First-principles data

Q: What does transition-state theory on HSE06-D3(BJ)//r2SCAN+rVV10 give for the reaction OH* + nPrCOOH → C4H7O2* + H2O (nPrCOOH = butanoic acid) on amorphous HfO2 film surface with an areal OH density of 6.7/nm² (1.19 nm² periodic slab, gas held at 10 Pa) (remark: r2SCAN+rVV10 missed its lab check on sticking probabilities; an upper limit; no saddle was found; one patch of a glass that a learned potential made; with estimated vibrations)?
A: The decadic logarithm of the reaction probability per incident molecule at 250 °C is 0.0.

Q: What does r2SCAN+rVV10//rev-vdW-DF2 give for the reaction RuSi(s) + RuCl4(g) → 2 Ru(s) + SiCl4(g) (remark: this method missed its lab check, putting depositions too far uphill)?
A: The E_elec(products) − E_elec(reactants) is -3.68 eV, the Gibbs free energy change at 200 °C for gaseous reactants and products each at 1 bar is -3.49 eV, the Gibbs free energy change at 300 °C for gaseous reactants and products each at 1 bar is -3.46 eV and the Gibbs free energy change at 400 °C for gaseous reactants and products each at 1 bar is -3.42 eV.